First-principles data

the reaction CH2C(CH)O* + O* → CH2C(C)O* + OH* on Ru(0001)
functional: harmonic transition-state theory on rev-vdW-DF2
remark: this method missed its lab check on barriers
common logarithm of the rate constant of the forward reaction in s⁻¹ per site, at 200 °C and unit coverages: -1.8
common logarithm of the rate constant of the forward reaction in s⁻¹ per site, at 300 °C and unit coverages: 0.8
common logarithm of the rate constant of the forward reaction in s⁻¹ per site, at 400 °C and unit coverages: 2.7
300 °C reverse rate constant per site at unit coverages, log10(k/s⁻¹): 4.5

an isolated pair of neutral Ti and Sn atoms, lowest electronic state found, relative to the separate atoms
functional: scalar-relativistic PBE0
remark: not checked against measurements
V(r = 2 Å): 1.460 eV
V(r = 2.2 Å): -0.402 eV
V(r = 2.4 Å): -1.503 eV

reaction SiH3Cl* → SiH3* + Cl* on Si-terminated C54-TiSi2(111) precovered with 10.3 Cl per nm², A = 1.36 nm²
functional: harmonic transition-state theory on rev-vdW-DF2
remark: this method missed its lab check on clean surfaces' barriers; the surface itself rearranges; the layer rearranges into a lower form than its reference; the layer has a lower arrangement that the search missed; the barrier may be too high, as the path starts above the reactants' lowest state; counts from the reactant's rearranged layer; the top may be too high, as its layer is in a higher form than the reactant's; may include a further rebuilding of the surface
200 °C forward rate constant, log10(k/s⁻¹): -14.6
300 °C forward rate constant, log10(k/s⁻¹): -10.2
400 °C forward rate constant, log10(k/s⁻¹): -7.2
300 °C reverse rate constant per site at unit coverages, log10(k/s⁻¹): -2.0

the reaction CH3CHCH2* → CH3CHCH* + H* on Si-terminated CoSi2(111)
functional: harmonic transition-state theory on r2SCAN+rVV10//rev-vdW-DF2
remark: the same calculation in rev-vdW-DF2 missed its lab check on barriers; the saddle has no imaginary mode on a rigid slab
200 °C forward rate constant, log10(k/s⁻¹): 5.5
300 °C forward rate constant, log10(k/s⁻¹): 6.7
400 °C forward rate constant, log10(k/s⁻¹): 7.6
300 °C reverse rate constant per site at unit coverages, log10(k/s⁻¹): 2.3
reactive sticking coefficient at 300 °C (log10): -3.0

elementary step Si2Cl6* → SiCl2SiCl3* + Cl* on the Si-terminated (011) surface of IrSi (axes b < a < c)
functional: optB88-vdW//rev-vdW-DF2
remark: not checked against measurements
ΔrE for separately adsorbed species: -1.63 eV

AlRu [Pm-3m, cubic], Ta substitutional on Al
functional: optB86b-vdW on r2SCAN geometries
remark: not checked against measurements
dissolution energy of Ta with elemental bulk Ta and Al as reference states: -0.45 eV

amorphous HfO2 with 6.7 OH per nm², Si atom (bonded to N and 3 C) of intact adsorbed trimethyl(pyrrolidino)silane, coverage 0.84 per nm²
functional: PBEsol ΔSCF on r2SCAN+rVV10 geometries
remark: not checked against measurements; one small patch, and a learned potential made the glass
core-level Si 2p3/2 binding-energy shift (relative to Si bonded to N and 3 C in gaseous SiMe3(NC4H8)): -0.42 eV

interstitial H in amorphous In-Ga-Zn oxide (In:Ga:Zn = 1:3:2), mean over sites
functional: HISS
remark: a learned potential made the glass; not checked against measurements
lowest barrier for a single proton hop to another O in the +1 charge state: 0.75 eV

Cu vacancy on Al/Cu-terminated D513 Cu2Al3(11-20), non-reconstructed surface
functional: RPBE + transition-state theory with r2SCAN vibrations
remark: the same calculation in r2SCAN missed its lab check on pure metals' adatoms; this ideal face wouldn't be stable in equilibrium
log10 D of the defect itself, not weighted by its concentration, in cm²/s at 300 °C across [001]: -9.8
lg(δD) for surface mass transport, δD in cm³/s, T = 100 °C, across [001], stoichiometric crystal: -27.3
lg(δD) for surface mass transport, δD in cm³/s, T = 300 °C, across [001], stoichiometric crystal: -20.8
lg(δD) for surface mass transport, δD in cm³/s, T = 400 °C, across [001], stoichiometric crystal: -19.0

Be2CaGe2 [P4/nmm, tetragonal], after r2SCAN structural relaxation
functional: PBEsol
a-axis ρ₀λ figure of merit in the constant-mean-free-path approximation: 14.7 ×10⁻¹⁶ Ω m²
product of bulk resistivity and electron mean free path for current along c, with constant mean free path: 113 ×10⁻¹⁶ Ω m²
constant-mean-free-path ρλ (harmonic mean over the three principal axes): 20.7 ×10⁻¹⁶ Ω m²

amorphous In-Ga-Zn oxide (In:Ga:Zn = 1:3:6), O atom (neighbours Ga at 1.88 Å (which has 3 O), Zn at 2.07 Å (4 O), Zn at 2.08 Å (4 O), In at 2.20 Å (5 O); 2.66 Å from the defect) at an O vacancy (charge +1; the missing O was bonded to 1 In, 1 Ga and 2 Zn; nearest metals Ga at 1.8 Å, In at 2.0 Å, Zn at 2.1 Å, Zn at 2.1 Å and Zn at 3.5 Å)
functional: r2SCAN
remark: not checked against measurements; a learned potential made the glass; this form is never the stable one in HSE06
isotropic component of the ¹⁷O hyperfine tensor: -73.4 MHz
principal ¹⁷O hyperfine coupling constant of smallest magnitude: -62.0 MHz
principal ¹⁷O HFCC (middle in magnitude): -62.2 MHz
principal value of A(¹⁷O) with the largest magnitude: -95.9 MHz

gas-phase reaction TiCp2Me2 → TiCpMe2 + Cp
functional: a collision-limit estimate on ωB97M-V//PBE0-D3(BJ)
remark: not checked against measurements; unsure, as CCSD(T) disagrees
log10 of the upper-bound first-order rate constant (s⁻¹) in the high-pressure limit at 200 °C: -10.9
log10 of the upper-bound first-order rate constant (s⁻¹) in the high-pressure limit at 300 °C: -5.2
log10 of the upper-bound first-order rate constant (s⁻¹) in the high-pressure limit at 400 °C: -1.1

HCOOH adsorbed on the Mo(110) surface at an ethylbenzene precoverage of 1.7 nm⁻², 1.75 nm² cell, PhEt: ethylbenzene
functional: r2SCAN+rVV10//rev-vdW-DF2
remark: the same calculation in rev-vdW-DF2 missed its lab check on clean surfaces; the search may have missed a lower arrangement of the layer
adsorption energy, with more negative values meaning stronger binding: -1.95 eV

K atom inserted into amorphous SiOCN containing 11% H, q = +1 e, Fermi level in mid-gap, arithmetic mean over the global-minimum sites of the cells
functional: PBEsol on r2SCAN geometries
remark: not checked against measurements; the glass is a bond-switching model
solution energy relative to bulk K: -1.61 eV
solution energy referenced to the isolated K atom: -2.54 eV

the gas-phase reaction Cu(thd)2 + H2O → Cu(OH)(thd) + Hthd, thd: 2,2,6,6-tetramethyl-3,5-heptanedionato
functional: PBE0-D3(BJ)
remark: not checked against measurements
298 K reaction enthalpy: 101.4 kJ/mol
reaction entropy ΔSr (298 K, 1 bar): 65 J/(mol K)

gas-phase oxidative addition Mo(CH2CHCH2)Cp(CO) + Si2H6 → Mo(CH2CHCH2)(SiH3)2Cp(CO)
functional: ωB97M-V//ωB97X-D3(BJ)
remark: this method missed its lab check on transition metals' reaction enthalpies
ΔHr(T = 298 K): -157.4 kJ/mol
reaction free energy ΔG at 100 °C and 1 bar: -81.2 kJ/mol
reaction free energy ΔG at 200 °C and 1 bar: -60.5 kJ/mol
reaction free energy ΔG at 300 °C and 1 bar: -39.8 kJ/mol
reaction free energy ΔG at 400 °C and 1 bar: -19.3 kJ/mol

amorphous In-Ga-Zn-O (In:Ga:Zn = 2:1:3), In atom (with a share of the trapped electrons; neighbours O at 2.08, 2.17, 2.21 and 2.29 Å; nearest metal In at 2.82 Å; 2.67 Å from the defect) at interstitial H (charge -1; as a hydroxyl; nearest metals Zn at 2.4 Å, Ga at 2.5 Å, In at 2.7 Å, In at 2.7 Å and In at 2.7 Å)
functional: LAK on r2SCAN geometries
remark: such values missed their lab check, which had only other elements; a learned potential made the glass; metals trap two of the electrons, and in HSE06 such forms are almost never as stable as charge +1; includes a lasting rearrangement of the glass
C_Q(¹¹⁵In): -241 MHz
EFG asymmetry parameter η: 0.79

reaction In(CH3)3(g) + Si2H6(g) → In(SiH3)(CH3)2(g) + SiH3CH3(g)
functional: PW6B95-D3(BJ) on a saddle from the learned potential OrbMol-v2
remark: not checked against measurements; DFT didn't confirm this saddle
electronic energy change from the separated reactants to the transition structure on the singlet potential energy surface: 125.8 kJ/mol

gas-phase dissociation nPrSH → CH2CH2SH + CH3, parent molecule: 1-propanethiol
functional: r2SCAN-D4//ωB97X-D3(BJ)
remark: not checked against measurements
energy required to break the bond at T = 0 K: 3.35 eV

wurtzite GaN [P63mc, hexagonal], interstitial O atom, charge 0, Cs symmetry, local vibrational mode: the 2nd highest of 3, in a phonon gap
functional: HSE06 at r2SCAN's lattice
remark: its lab check passed, but had no case like this
vibrational frequency in the harmonic approximation: 438 cm^-1

unsupported ultrathin film of rutile-phase GeO2 (P42/mnm) consisting of 6 cation planes parallel to (101), cell: 2×1, cell area: 46 Å², HCl uptake: 2 per face per cell
functional: r2SCAN+rVV10
remark: not checked against measurements; sensitive to the arrangement of H
absolute electrostatic potential energy difference between the vacuum regions on either side of the slab: 0.00 eV
ionization energy shift with respect to the bare film (referenced to the bulk band edge, average of both faces): 0.28 eV

alpha-Al2O3 [R-3c, rhombohedral], Cl substitutional on O, lowest-energy structure taken separately for each charge
functional: HSE06
remark: not checked against measurements
formation energy relative to the unstrained crystal at -1.5% hydrostatic volume strain, charge +1, Fermi energy at the valence band edge: 280 meV
formation energy relative to the unstrained crystal at +1.5% hydrostatic volume strain, charge +1, Fermi energy at the valence band edge: -273 meV
formation enthalpy change of the defect in charge state +1 with -2% equibiaxial strain in the (001) plane, Fermi energy at the valence-band edge: 625 meV
formation enthalpy change of the defect in charge state +1 with +2% equibiaxial strain in the (001) plane, Fermi energy at the valence-band edge: -391 meV
change in defect formation energy at -1% strain under uniaxial stress along [100] for charge state +1, most favorable orientation, Fermi level at the VBM: 102 meV
change in defect formation energy at +1% strain under uniaxial stress along [100] for charge state +1, most favorable orientation, Fermi level at the VBM: -86 meV

a-SiO2 with 4.1 F atoms/nm², etch step (*O)SiF3 + ClF3(g) → *OClF2 + SiF4(g) (ClF3 breaking the last Si-O back bond; once the site has reacted with 1 HF), Si site with initial Si-F bond lengths of 1.56, 1.57 and 1.57 Å and Si-O of 1.61 Å, cleavage of the 1.61 Å bond, 1.45 nm² surface cell
functional: transition-state theory on HSE06-D3(BJ)//r2SCAN+rVV10 with a CCSD(T) cluster correction
remark: r2SCAN+rVV10 missed its lab check on barriers; a lower path may exist; one patch of a glass that a learned potential made; one site of one small amorphous model; the surface is metastable, as it has a lower form
log10 reaction rate (s⁻¹ per free site, from gas, 1 Torr, 25 °C): -8.5
log10 reaction rate (s⁻¹ per free site, from gas, 1 Torr, 250 °C): -4.9
log10 reaction rate (s⁻¹ per free site, from gas, 1 Torr, 600 °C): -2.7
log10 of the forward rate constant (s⁻¹) at 25 °C, starting from the adsorbed reactant: 0.4
log10 of the forward rate constant (s⁻¹) at 250 °C, starting from the adsorbed reactant: 4.8

aqueous conversion of [Ni(NH3)3(OH)(H2O)2]⁺ (octahedral, triplet) to [Ni(NH3)3(OH)]⁺ (square planar, singlet), reaction balanced with liquid water
functional: r2SCAN-D4/SMD//B3LYP-D4 with no outer waters
remark: not checked against measurements
standard free energy change ΔG° at 25 °C: 15.4 kJ/mol

OH-terminated amorphous InGaZnO4 (6.9 OH nm⁻²), C atom (in C3H9Si; bonded to 3 H and Si; one of 3 alike) of reacted SiMe3Cl (split into C3H9Si (on O) and Cl (on In)), adsorbed at an areal density of 0.86/nm²
functional: r2SCAN ΔSCF on r2SCAN+rVV10 geometries
remark: not checked against measurements; one small patch, and a learned potential made the glass; the surface is metastable, as it has a lower form; other products may be lower
C 1s binding energy shift relative to C bonded to 3 H and one Si in gas-phase SiMe3Cl: -0.75 eV
initial-state part of the C 1s shift (relative to C bonded to 3 H and Si in gaseous SiMe3Cl): 0.04 eV
final-state (screening) part of the C 1s shift (relative to C bonded to 3 H and Si in gaseous SiMe3Cl): -0.79 eV

Se on N's site in free-standing monolayer h-BN
functional: HSE06
remark: such sites, shapes and spins missed their lab check
net spin magnetic moment (q = +1): 0.0 Bohr magnetons
nearest-neighbour Se–B distance in charge state +1: 2.00 Å
Bader partial charge on the Se atom, cell charge +1: -0.91 e
net spin magnetic moment (q = 0): 1 Bohr magnetons
nearest-neighbour Se–B distance in charge state 0: 2.05 Å
Bader partial charge on the Se atom, cell charge 0: -0.91 e

gas-phase reaction TiCl4 + H2O2 → Ti(OOH)Cl3 + HCl
functional: transition-state theory with Eckart tunneling on ωB97M-V//ωB97X-D3(BJ)
remark: this method missed its lab check on rates
log10 of the per-collision reaction probability at 100 °C in the high-pressure limit: -8.9
log10 of the per-collision reaction probability at 200 °C in the high-pressure limit: -8.1
log10 of the per-collision reaction probability at 300 °C in the high-pressure limit: -7.5
log10 of the per-collision reaction probability at 400 °C in the high-pressure limit: -7.1

the intermediate in the aqueous cleavage of the Si-O bond of Si(OH)-O at a corner of the cube Si8O12, whose other corners bear H (a cluster model of SiO2) by OH⁻, 3 further explicit waters, etchant at 1 mol/L, associative path; at this point: adduct
functional: ωB97M-V/SMD//B3LYP-D4
Wiberg bond index (WBI) for the Si-O bond to the departing group: 0.54
IAO charge on the central Si atom: 1.87 e
q_IAO(leaving O): -1.01 e

neutral Mg atom interacting with a neutral W atom in vacuum, lowest-energy electronic state found
functional: scalar-relativistic r2SCAN
E(next) − E(lowest) for the electron configurations found at R = 0.25 Å: 0.25 eV
E(next) − E(lowest) for the electron configurations found at R = 0.4 Å: 0.61 eV
E(next) − E(lowest) for the electron configurations found at R = 0.45 Å: 0.08 eV
E(next) − E(lowest) for the electron configurations found at R = 0.5 Å: 0.03 eV
E(next) − E(lowest) for the electron configurations found at R = 0.7 Å: 0.91 eV
E(next) − E(lowest) for the electron configurations found at R = 0.8 Å: 0.51 eV

polar o-HfO2 with 3.12% of the cations replaced by Ba and 1.56% of the O sites left vacant as compensation, cell relaxed to zero stress, single Hf31BaO63 SQS, all units switched together through Pbcm, oxygen penetrating the cation planes
functional: r2SCAN
remark: the same calculation in r2SCAN+rVV10 missed its lab check; real films switch at far lower fields
ideal coercive field from the steepest point of the switching energy profile, forward: 20.2 MV/cm
backward intrinsic coercive field (maximum-slope estimate from the switching path): 18.7 MV/cm

Ru3(CO)12/SiH2I2 thermal ALD process for RuSi on Ru/Si-terminated RuSi(110) (CsCl structure), doses: 10 Pa for 2 s then 100 Pa for 10 s, with 5 s purges
functional: a mean-field microkinetic model on optB88-vdW//rev-vdW-DF2 (worse than guessing on published processes)
remark: this model missed its lab check; growth from the precursor alone may be false; the model has no sink for the precursor's carbon, so any that stays limits growth; some by-products' volatility is assumed; unlimited, CVD-like growth from an endless supply of gas, off the film's composition, with solid C favoured
net number of Ru atoms deposited per unit area per cycle at 200 °C: 650 atoms/nm²
net number of Si atoms deposited per unit area per cycle at 200 °C: 970 atoms/nm²
net number of Ru atoms deposited per unit area per cycle at 400 °C: 140000 atoms/nm²
net number of Si atoms deposited per unit area per cycle at 400 °C: 210000 atoms/nm²

Ge(100)-(2×1), with one H on each dimer atom, band of the antisymmetric deformation of CH3 bonded to Si (6 modes per cell) at the reacting site after the step Ge-H* + SiMe3(NMe2) → Ge-SiMe3* + HNMe2, 1.3 nm² cell
functional: r2SCAN+rVV10
remark: the product may have lower forms
ω_harm (intensity-weighted mean): 1439 cm^-1
harmonic vibrational frequency upon H-to-D isotopic substitution: 1039 cm^-1